DFT results

When cubic MgZrRhAl (No. 216) is calculated with PBEsol+DMFT, the largest lasting moment of a d shell in the paramagnet is 0.000 μB and the largest instantaneous moment of a d shell is 1.201 μB.
We ran PBEsol+DMFT on tetragonal Mn2OsAl3 (No. 123) and found that its largest lasting moment of a d shell in the paramagnet is 2.260 μB and its largest instantaneous moment of a d shell is 2.743 μB.
When Fe2Pd3Cu (P4/mmm) is calculated with PBEsol+DMFT, the largest lasting moment of a d shell in the paramagnet is 2.836 μB and the largest instantaneous moment of a d shell is 2.968 μB.
When orthorhombic VO2 (No. 58) (in the MnO2 lattice) is calculated with PBEsol+DMFT, the largest lasting moment of a d shell in the paramagnet is 0.650 μB, the largest instantaneous moment of a d shell is 1.566 μB and the mass enhancement of the quasiparticles is 2.064.
We ran PBEsol+DMFT on CoGa2Se4 (I-42m) (-0.75% biaxial strain in the (001) plane) and found that its largest lasting moment of a d shell in the paramagnet is 2.833 μB and its largest instantaneous moment of a d shell is 2.873 μB.
We ran PBEsol+DMFT on Sc4ZrTi3In4 (C2/m) and found that its largest lasting moment of a d shell in the paramagnet is 1.296 μB and its largest instantaneous moment of a d shell is 1.972 μB.
When orthorhombic TiCo2Pt (No. 65) is calculated with PBEsol+DMFT, the largest lasting moment of a d shell in the paramagnet is 0.439 μB, the largest instantaneous moment of a d shell is 1.594 μB and the mass enhancement of the quasiparticles is 1.736.
We ran PBEsol+DMFT on monoclinic BaMnSO (No. 11) (under biaxial strain of +1% in the (010) plane) and found that its largest lasting moment of a d shell in the paramagnet is 4.744 μB and its largest instantaneous moment of a d shell is 4.771 μB.
We ran PBEsol+DMFT on cubic RuSn (No. 221) and found that its largest lasting moment of a d shell in the paramagnet is 0.067 μB, its largest instantaneous moment of a d shell is 1.431 μB and its mass enhancement of the quasiparticles is 1.146.
We ran PBEsol+DMFT on rhombohedral Ti3Nb3Ir2 (No. 155) and found that its largest lasting moment of a d shell in the paramagnet is 0.110 μB, its largest instantaneous moment of a d shell is 1.736 μB and its mass enhancement of the quasiparticles is 1.111.
When tetragonal V2In (No. 139) is calculated with PBEsol+DMFT, the largest lasting moment of a d shell in the paramagnet is 0.287 μB, the largest instantaneous moment of a d shell is 1.941 μB and the mass enhancement of the quasiparticles is 1.382.
When Ti6ZnAl (Pm-3) is calculated with PBEsol+DMFT, the largest lasting moment of a d shell in the paramagnet is 0.224 μB, the largest instantaneous moment of a d shell is 1.688 μB and the mass enhancement of the quasiparticles is 1.240.
When CoNiCu10 (C2/m) is calculated with PBEsol+DMFT, the largest lasting moment of a d shell in the paramagnet is 1.243 μB, the largest instantaneous moment of a d shell is 1.683 μB and the mass enhancement of the quasiparticles is 2.685.
We ran PBEsol+DMFT on rhombohedral NiGeO3 (No. 161) (in the NiSnO3 lattice) and found that its largest lasting moment of a d shell in the paramagnet is 1.898 μB and its largest instantaneous moment of a d shell is 1.926 μB.
We ran PBEsol+DMFT on orthorhombic NiSi2 (No. 58) (in the PtSi2 lattice) and found that its largest lasting moment of a d shell in the paramagnet is 0.034 μB, its largest instantaneous moment of a d shell is 1.003 μB and its mass enhancement of the quasiparticles is 1.095.
We ran PBEsol+DMFT on trigonal Ta2NbV2N5 (No. 156) and found that its largest lasting moment of a d shell in the paramagnet is 0.050 μB, its largest instantaneous moment of a d shell is 1.684 μB and its mass enhancement of the quasiparticles is 1.140.